Calculated properties

OH⁻ attack on SiH2(SiH3)–F (molecular model of silicon after a halogen etch) in water with rupture of the Si–F bond, with 3 extra explicit water molecules and 1 M etchant, via an associative route; ωB97M-V/SMD//B3LYP-D4 (remark: this method missed its lab check; no saddle was found, so a constrained structure stands in for it; in ωB97M-V/SMD it lies below a neighboring minimum, so is no barrier from that side); Gibbs free energy of the first transition state (Si-O bond formation and H transfer) relative to the separated reactants at 25 °C 32.2 kJ/mol
oxidation of the Ge–Ge bond in the germanium cluster model Ge(GeH3)F2–GeH3 by peracetic acid in aqueous solution, 3 more waters included explicitly, 1 mol dm⁻³ etchant, oxidation proceeds stepwise; ωB97M-V/SMD//B3LYP-D4 (remark: this method missed its lab check; in ωB97M-V/SMD it lies below a neighboring minimum, so is no barrier from that side); Gibbs free energy of the first transition state (Ge-O bond formation and H transfer) relative to the separated reactants at 25 °C 37.3 kJ/mol
aqueous reaction of water with the SiO2 model cluster Si(OH)3-OSi(OH)3 that breaks the Si–O bond, neat H₂O, associative path, 4 added explicit H₂O; ωB97M-V/SMD//B3LYP-D4 (remark: this method missed its lab check; in ωB97M-V/SMD it lies below a neighboring minimum, so is no barrier from that side); free energy of activation from the separated reactants to the first transition state at 25 °C (Si–O bond formation with 2 hydrogen transfers) 74.4 kJ/mol; Gibbs free energy of TS2 (Si–O bond cleavage with H transfer) relative to the separated reactants at 25 °C 73.2 kJ/mol
the aqueous cleavage of the Si-H bond of Si(SiH3)(PH2)(OH)-H (a cluster model of silicon with phosphorus) by water, 3 further explicit waters, in pure water, associative path; ωB97M-V/SMD//B3LYP-D4 (remark: this method missed its lab check; in ωB97M-V/SMD it lies below a neighboring minimum, so is no barrier from that side); free energy of activation from the separated reactants to the first transition state at 25 °C (Si–O bond formation with 2 hydrogen transfers) 80.6 kJ/mol